First-principles data

r²SCAN+rVV10 run on dried amorphous SiO2, with strained, exposed Si and 1.4 free OH per nm², reaction O-H* + GeH4 → O-GeH3* + H2, 1.45 nm² cell (remark: one patch of a glass that a learned potential made; the slab has a lower form) finished: Bader charge on the reacting O atom in the transition state = -1.50 e, Bader charge on the reacting Ge atom in the transition state = 1.57 e
r²SCAN+rVV10 run on a-HfO₂ (6.7 OH/nm²), reaction HfCl4 → HfCl3* + Cl* at a full inhibitor layer of bis(dimethylamino)dimethylsilane (bound by SiMe2(NMe2)2 + H* → SiC4H12N* + C2H7N; 1.7 per nm²), less one molecule per cell,, 1.19 nm² surface unit cell (remark: one patch of a glass that a learned potential made) finished: Bader charge on the reacting O atom in the transition state = -1.38 e, Bader charge on the reacting Cl atom in the transition state = -0.74 e